Task: estimate the HSE06 result for the Se(Si)–Ni(i) center in Si (charge +1, spin 1/2, about Cs symmetry, nucleus: Si with 4 Si at 2.35 to 2.36 Å, 9.17 Å from the atom with the most spin) (remark: probably depends on the cell's size; the isotropic part lacks core polarization).
Answer: A_iso(²⁹Si) -15.6 MHz and b(²⁹Si) (A∥ = a + 2b) -0.89 MHz

Q: What does DD-PBE0 on HSE06 geometries give for Be(C) in 4H-SiC (4H polytype, charge -1, spin 1/2, on the quasi-cubic site of C, about Cs symmetry, nucleus: Si with 3 C at 1.88 to 1.92 Å and 1 Be at 2.02 Å, 2.02 Å from the atom with the most spin, mean of 2 alike) (remark: the isotropic part lacks core polarization)?
A: The A_iso(²⁹Si) is -146 MHz and the b(²⁹Si) (A∥ = a + 2b) is -28.4 MHz.

Q: What does r2SCAN on HSE06 geometries give for Re(Si) in beta-Si3N4 (charge +2, spin 1/2, about Cs symmetry, nucleus: Si with 4 N at 1.70 to 1.80 Å, 3.09 Å from the atom with the most spin, mean of 2 alike) (remark: the isotropic part lacks core polarization)?
A: The A_iso(²⁹Si) is -26.9 MHz and the b(²⁹Si) (A∥ = a + 2b) is -1.86 MHz.